At the vdW-DF-cx level, the (100) surface of BaMg2Si2 (space group I4/mmm) (9.2 Å film) shows a density of states within about 0.2 eV of the Fermi energy of 0.228 states/eV per atom.
At the HISS level, a (11-20) slab of CaNiSi<sub>2</sub> (space group #194) (3.8-Å-thick slab) shows a density of states within about 0.2 eV of the Fermi energy of 0.360 states/eV per atom.
At the PBEsol level, a (010) slab of FeIr<sub>5</sub> (space group #8) (4.1-Å-thick slab) shows a density of states within about 0.2 eV of the Fermi energy of 1.380 states/eV per atom, a degree of spin polarisation around E<sub>F</sub> of 1.98 % and a highest spin moment of any atom of 2.844 μB.
According to BLYP, a (001) slab of AuCu<sub>3</sub>Al<sub>2</sub> (space group #141) (17.2-Å-thick slab) has a density of states within about 0.2 eV of the Fermi energy of 0.290 states/eV per atom.
According to HSE06, a (11-20) slab of Sc<sub>2</sub>AsS (space group #166) (13.1-Å-thick slab) has a density of states within about 0.2 eV of the Fermi energy of 0.379 states/eV per atom.
At the HSE06 level, a (11-20) slab of Ta<sub>2</sub>NbWC<sub>3</sub> (space group #160) (6.2-Å-thick slab) shows a density of states within about 0.2 eV of the Fermi energy of 0.408 states/eV per atom.
According to rVV10, a film, in (10-10) orientation, of Y<sub>3</sub>CuAl<sub>5</sub> (ca. 12 Å thick, in the ordered crystal's own setting, outermost Y sites occupied by La) has a density of states within about 0.2 eV of the Fermi energy of 0.598 states/eV per atom.
At the r2SCAN level, a (0001) slab of Ba<sub>4</sub>Au<sub>3</sub> (space group #166) (9.1-Å-thick slab) shows a density of states within about 0.2 eV of the Fermi energy of 1.096 states/eV per atom.
At the rev-vdW-DF2 level, a (100) slab of Zr<sub>2</sub>MoGe<sub>2</sub> (space group #127) (10.2-Å-thick slab) shows a density of states within about 0.2 eV of the Fermi energy of 0.859 states/eV per atom.
According to LDA, a film, in (10-10) orientation, of CoNiGe (ca. 11 Å thick, in the ordered crystal's own setting, outermost Co sites occupied by Pt) has a density of states within about 0.2 eV of the Fermi energy of 0.917 states/eV per atom and a highest spin moment of any atom of 0.001 μB.
At the LDA level, a (110) slab of MgGa<sub>5</sub> (space group #12) (11.0-Å-thick slab) (remark: doubtful) shows a density of states within about 0.2 eV of the Fermi energy of 0.370 states/eV per atom.
At the PBEsol level, the (110) surface of Co4CuGa5 (space group P4/mmm) (4.0 Å film) shows a density of states within about 0.2 eV of the Fermi energy of 1.388 states/eV per atom and a highest spin moment of any atom of 0.909 μB.